Simulation summary

Within r2SCAN+rVV10, ordered ScTe0.5S0.5(11-20) surface (R3m, rhombohedral) (d_slab = 7.5 Å) is found to have a near-Fermi-level density of states (DOS, window half-width ≈ 0.2 eV) of 0.769 states/eV per atom.